DFT results

Hf2N2S (space group P-3m1) / HSE06 hybrid DFT / computed band-gap energy: 1.76 eV
O$_3$RhSc (space group P2$_1$/c) / HSE06 hybrid DFT / computed band-gap energy: 2.97 eV
F$_4$H$_2$RbTl (space group I422) / r2SCAN meta-GGA / computed band-gap energy: 5.30 eV
Sr3Ag8Al3 (space group C2/m) / r2SCAN meta-GGA / computed band-gap energy: 0.00 eV
MnVO$_4$·H$_2$O (space group C2/c) / HSE06 hybrid DFT / computed band-gap energy: 3.10 eV
CCr$_2$SiY (space group Cmcm) / r2SCAN meta-GGA / computed band-gap energy: 0.00 eV
CaCu$_2$F$_8$Sr (space group I$\bar{4}$) / HSE06 hybrid DFT / computed band-gap energy: 5.14 eV
CF$_{11}$NS$_3$Sb$_2$ (space group P$\bar{1}$) / r2SCAN+rVV10 / computed band-gap energy: 0.76 eV
Ba$_2$Cs$_2$S$_6$U (space group C2/m) / HSE06 hybrid DFT / computed band-gap energy: 2.43 eV
BaCeAgSe2S (space group Cmcm) / HSE06 hybrid DFT / computed band-gap energy: 2.33 eV
O$_5$SiV$_2$ (space group Fddd) / HSE06 hybrid DFT / computed band-gap energy: 3.00 eV
In1 K1 Rb2 Sb2 (space group Ibam) / HSE06 hybrid DFT / computed band-gap energy: 1.40 eV